compound; space group; case; method; remark; V/N [Å³ per atom]
YBaCuFeO5; P4mm; +2% uniaxial strain along [001]; PBEsol; not the ground state; 13
rhombohedral MgPb₄S₅; R3m; -; PBEsol; -; 31
tetragonal YZn₂Ga₂; I4/mmm; -; r2SCAN; -; 18
monoclinic HfSnS₄; C2/m; -; rev-vdW-DF2; -; 23